Crystal, Space group, System, Functional, Result
BAl4Sb3As2, #160, -, WC, density of states within about 0.2 eV of the Fermi energy 0.054 states/eV per atom
Li6YLuAs4, #12, "biaxial ε∥ = +2%, (100) plane", HSE06, atomic volume 17.7 Å³ per atom
Ba3InO, #221, -, r²SCAN, density of states within about 0.2 eV of the Fermi energy 0.955 states/eV per atom; isotropically averaged Drude plasma energy 3.193 eV; mean ρ0 × λ over crystal directions 16.61 10⁻¹⁶ Ω m²
Zr2Rh3Si, R-3m, -, PET-OMat-S (machine-learned potential), bulk elastic modulus 178 GPa